r2SCAN+rVV10 run on P₂Se₆TbTl [P2₁], T/K = 600 finished: κph = 0.41 W/m-K, lattice contribution to thermal conductivity in the isotopically pure limit = 0.41 W/m-K, lattice thermal conductivity at a grain size of 100 nm = 0.35 W/m-K, lattice thermal diffusivity = 0.26 mm²/s, CV per unit volume = 1.56 MJ/(m³ K), mode-heat-capacity-weighted average anharmonic linewidth as a percentage of frequency = 5.1
r²SCAN run on Cr₃Mg₂S₈V [R3̄m], T/K = 600 finished: κph = 3.3 W/m-K, lattice contribution to thermal conductivity in the isotopically pure limit = 3.3 W/m-K, lattice thermal conductivity at a grain size of 100 nm = 2.2 W/m-K, lattice thermal diffusivity = 1.6 mm²/s, CV per unit volume = 2.11 MJ/(m³ K), mode-heat-capacity-weighted average anharmonic linewidth as a percentage of frequency = 2.8
r2SCAN+U run on GeMnO₅Y [P1̄], T/K = 600 finished: κph = 2.2 W/m-K, lattice contribution to thermal conductivity in the isotopically pure limit = 2.2 W/m-K, lattice thermal conductivity at a grain size of 100 nm = 2.0 W/m-K, lattice thermal diffusivity = 0.67 mm²/s, CV per unit volume = 3.22 MJ/(m³ K), mode-heat-capacity-weighted average anharmonic linewidth as a percentage of frequency = 4.9
r2SCAN+U run on Ba₃NiO₉Sn₂ [P3̄m1], T/K = 600 finished: κph = 2.0 W/m-K, lattice contribution to thermal conductivity in the isotopically pure limit = 2.0 W/m-K, lattice thermal conductivity at a grain size of 100 nm = 1.8 W/m-K, lattice thermal diffusivity = 0.68 mm²/s, CV per unit volume = 2.93 MJ/(m³ K), mode-heat-capacity-weighted average anharmonic linewidth as a percentage of frequency = 7.2
r2SCAN+rVV10 run on AsBr₂PSr₄ [P2/m], T/K = 300 finished: κL,a = 2.2 W/m-K, κph ∥ b = 2.4 W/m-K, κL,c = 1.5 W/m-K
r²SCAN run on Rb3P6N11 [P4132], at 600 K finished: κph = 1.8 W/m-K, lattice contribution to thermal conductivity in the isotopically pure limit = 1.8 W/m-K, lattice thermal conductivity at a grain size of 100 nm = 1.6 W/m-K, lattice thermal diffusivity = 0.76 mm²/s, CV per unit volume = 2.38 MJ/(m³ K), mode-heat-capacity-weighted average anharmonic linewidth as a percentage of frequency = 1.8
r²SCAN run on F₆GaRh [R3̄], T/K = 600 finished: κph = 7.9 W/m-K, lattice contribution to thermal conductivity in the isotopically pure limit = 7.9 W/m-K, lattice thermal conductivity at a grain size of 100 nm = 6.2 W/m-K, lattice thermal diffusivity = 2.4 mm²/s, CV per unit volume = 3.36 MJ/(m³ K), mode-heat-capacity-weighted average anharmonic linewidth as a percentage of frequency = 4.0
r2SCAN+rVV10 run on AuGaSe₂ [P4₂/m], T/K = 300 finished: κph = 2.5 W/m-K, lattice contribution to thermal conductivity in the isotopically pure limit = 2.5 W/m-K, lattice thermal conductivity at a grain size of 100 nm = 1.8 W/m-K, lattice thermal diffusivity = 1.8 mm²/s, CV per unit volume = 1.38 MJ/(m³ K), mode-heat-capacity-weighted average anharmonic linewidth as a percentage of frequency = 1.5
r²SCAN run on CoB [Pnma], at 300 K finished: κph = 37 W/m-K, lattice contribution to thermal conductivity in the isotopically pure limit = 37 W/m-K, lattice thermal conductivity at a grain size of 100 nm = 22 W/m-K, lattice thermal diffusivity = 9.4 mm²/s, CV per unit volume = 3.91 MJ/(m³ K), mode-heat-capacity-weighted average anharmonic linewidth as a percentage of frequency = 0.71; vs measured: thermal conductivity = 17 W/(m K)
r²SCAN run on AlCa₂O₆Sb [P2₁/c], T/K = 600 finished: κL,a = 4.0 W/m-K, κph ∥ b = 3.9 W/m-K, κL,c = 4.1 W/m-K
r2SCAN+rVV10 run on AgInSe₄Si [I4̄], T/K = 300 finished: κL,a = 2.1 W/m-K, κph ∥ b = 2.1 W/m-K, κL,c = 1.9 W/m-K
r2SCAN+rVV10 run on AgCdCuSiTe₄ [I4̄], T/K = 300 finished: κL,a = 2.0 W/m-K, κph ∥ b = 2.0 W/m-K, κL,c = 1.7 W/m-K
r2SCAN+rVV10 run on CuRbSe₄Sm₂ [Cmcm], T/K = 300 finished: κph = 2.0 W/m-K, lattice contribution to thermal conductivity in the isotopically pure limit = 2.1 W/m-K, lattice thermal conductivity at a grain size of 100 nm = 1.5 W/m-K, lattice thermal diffusivity = 1.4 mm²/s, CV per unit volume = 1.49 MJ/(m³ K), mode-heat-capacity-weighted average anharmonic linewidth as a percentage of frequency = 2.1
r2SCAN+rVV10 run on BaMg2Bi2 [P-3m1], at 300 K finished: κph = 7.2 W/m-K, lattice contribution to thermal conductivity in the isotopically pure limit = 7.3 W/m-K, lattice thermal conductivity at a grain size of 100 nm = 4.6 W/m-K, lattice thermal diffusivity = 6.1 mm²/s, CV per unit volume = 1.18 MJ/(m³ K), mode-heat-capacity-weighted average anharmonic linewidth as a percentage of frequency = 0.70
r²SCAN run on AmLi₃Sb₂ [P3̄m1], T/K = 300 (remark: metallic, and in good metals electrons carry most of the heat; the lattice part leaves out scattering by electrons, so may be too high) finished: κph = 4.3 W/m-K, lattice contribution to thermal conductivity in the isotopically pure limit = 4.4 W/m-K, lattice thermal conductivity at a grain size of 100 nm = 2.6 W/m-K, lattice thermal diffusivity = 2.6 mm²/s, CV per unit volume = 1.70 MJ/(m³ K), mode-heat-capacity-weighted average anharmonic linewidth as a percentage of frequency = 2.9
r²SCAN run on SmPS4 [I41/acd], at 600 K finished: κph = 1.1 W/m-K, lattice contribution to thermal conductivity in the isotopically pure limit = 1.1 W/m-K, lattice thermal conductivity at a grain size of 100 nm = 0.81 W/m-K, lattice thermal diffusivity = 0.63 mm²/s, CV per unit volume = 1.68 MJ/(m³ K), mode-heat-capacity-weighted average anharmonic linewidth as a percentage of frequency = 5.7
r²SCAN run on ZrNF [P21/c], at 300 K finished: κL,a = 4.6 W/m-K, κph ∥ b = 7.5 W/m-K, κL,c = 9.1 W/m-K
r²SCAN run on As₂CaGa₂ [P6₃/mmc], T/K = 300 finished: κL,a = 8.0 W/m-K, κph ∥ b = 8.0 W/m-K, κL,c = 5.9 W/m-K
r²SCAN run on Bi₂O₂S₃Sr₂ [C2/m], T/K = 300 finished: κph = 1.7 W/m-K, lattice contribution to thermal conductivity in the isotopically pure limit = 1.7 W/m-K, lattice thermal conductivity at a grain size of 100 nm = 1.5 W/m-K, lattice thermal diffusivity = 1.1 mm²/s, CV per unit volume = 1.65 MJ/(m³ K), mode-heat-capacity-weighted average anharmonic linewidth as a percentage of frequency = 3.9
r²SCAN run on ordered Mg₀.₅Zn₀.₅SiO₃ [C2/c], T/K = 300 finished: κL,a = 5.3 W/m-K, κph ∥ b = 5.5 W/m-K, κL,c = 9.4 W/m-K
r²SCAN run on AuGaO₂ [R3̄m], T/K = 600 finished: κph = 9.6 W/m-K, lattice contribution to thermal conductivity in the isotopically pure limit = 9.7 W/m-K, lattice thermal conductivity at a grain size of 100 nm = 6.8 W/m-K, lattice thermal diffusivity = 3.0 mm²/s, CV per unit volume = 3.23 MJ/(m³ K), mode-heat-capacity-weighted average anharmonic linewidth as a percentage of frequency = 3.3
r2SCAN+U run on MgCoSnO4 [Imma], at 300 K finished: κph = 22 W/m-K, lattice contribution to thermal conductivity in the isotopically pure limit = 22 W/m-K, lattice thermal conductivity at a grain size of 100 nm = 9.1 W/m-K, lattice thermal diffusivity = 8.1 mm²/s, CV per unit volume = 2.71 MJ/(m³ K), mode-heat-capacity-weighted average anharmonic linewidth as a percentage of frequency = 1.1
r²SCAN run on yttrium oxyorthogermanate [P2₁/c], T/K = 600 finished: κph = 2.5 W/m-K, lattice contribution to thermal conductivity in the isotopically pure limit = 2.5 W/m-K, lattice thermal conductivity at a grain size of 100 nm = 2.1 W/m-K, lattice thermal diffusivity = 0.87 mm²/s, CV per unit volume = 2.85 MJ/(m³ K), mode-heat-capacity-weighted average anharmonic linewidth as a percentage of frequency = 4.3
r²SCAN run on Bi₂BrHoO₄ [P4/mmm], T/K = 600 finished: κL,a = 4.5 W/m-K, κph ∥ b = 4.5 W/m-K, κL,c = 0.77 W/m-K
r²SCAN run on Be₂K₂Na₄O₅ [P4₂/mnm], T/K = 300 finished: κL,a = 3.8 W/m-K, κph ∥ b = 3.8 W/m-K, κL,c = 2.0 W/m-K
r2SCAN+U run on nickel pyrovanadate [P2₁/c], T/K = 600 finished: κL,a = 3.8 W/m-K, κph ∥ b = 4.4 W/m-K, κL,c = 4.2 W/m-K
r²SCAN run on K3Cr11S18 [C2/m], at 300 K finished: κL,a = 2.9 W/m-K, κph ∥ b = 8.9 W/m-K, κL,c = 2.4 W/m-K
r²SCAN run on Ca₂O₄Ti [Pnma], T/K = 600 finished: κL,a = 2.3 W/m-K, κph ∥ b = 3.8 W/m-K, κL,c = 3.8 W/m-K
r²SCAN run on T′-neodymium cuprate, T/K = 300 finished: κL,a = 8.7 W/m-K, κph ∥ b = 8.7 W/m-K, κL,c = 4.4 W/m-K
r2SCAN+rVV10 run on chromium antimony triselenide [P2₁/m], T/K = 600 finished: κL,a = 2.6 W/m-K, κph ∥ b = 4.1 W/m-K, κL,c = 0.56 W/m-K
r²SCAN run on NbO₄Rh [P2/c], T/K = 600 finished: κL,a = 5.7 W/m-K, κph ∥ b = 5.1 W/m-K, κL,c = 8.9 W/m-K
r²SCAN run on AgRu(PO4)2 [C2/m], at 300 K finished: κph = 3.0 W/m-K, lattice contribution to thermal conductivity in the isotopically pure limit = 3.0 W/m-K, lattice thermal conductivity at a grain size of 100 nm = 2.6 W/m-K, lattice thermal diffusivity = 1.3 mm²/s, CV per unit volume = 2.22 MJ/(m³ K), mode-heat-capacity-weighted average anharmonic linewidth as a percentage of frequency = 2.9